Simulation summary

According to DFT-r2SCAN, perovskite KCuF3 in I4/mcm, #140 has a root mean square atomic displacement (K, ∥ c, 298 K) of 0.119 Å, a u_rms,⊥c(K, 298 K) of 0.126 Å, a root mean square atomic displacement (Cu, ∥ c, 298 K) of 0.074 Å, a u_rms,⊥c(Cu, 298 K) of 0.088 Å, a root mean square atomic displacement (F, ∥ c, 298 K) of 0.123 Å and a u_rms,⊥c(F, 298 K) of 0.131 Å.

According to DFT-r2SCAN, MgPdPt2O6 in Cmmm, #65 has an rms displacement of Mg along the a axis at 298 K of 0.114 Å, a r.m.s. amplitude of vibration of magnesium parallel to the b axis at 298 K of 0.084 Å, a root mean square atomic displacement (Mg, ∥ c, 298 K) of 0.071 Å, an rms displacement of Pd along the a axis at 298 K of 0.052 Å, a r.m.s. amplitude of vibration of palladium parallel to the b axis at 298 K of 0.052 Å and a root mean square atomic displacement (Pd, ∥ c, 298 K) of 0.062 Å.

At the DFT-r2SCAN level, Ba2PN3 in P-1, #2 shows an rms displacement of N along the a axis at 298 K of 0.114 Å, a r.m.s. amplitude of vibration of nitrogen parallel to the b axis at 298 K of 0.109 Å and a root mean square atomic displacement (N, ∥ c, 298 K) of 0.091 Å.

According to DFT-r2SCAN, Sr7CaRh2O12 in R32, #155 has a root mean square atomic displacement (Sr, ∥ c, 298 K) of 0.076 Å, a u_rms,⊥c(Sr, 298 K) of 0.079 Å, a root mean square atomic displacement (Ca, ∥ c, 298 K) of 0.066 Å, a u_rms,⊥c(Ca, 298 K) of 0.080 Å, a root mean square atomic displacement (Rh, ∥ c, 298 K) of 0.055 Å and a u_rms,⊥c(Rh, 298 K) of 0.060 Å.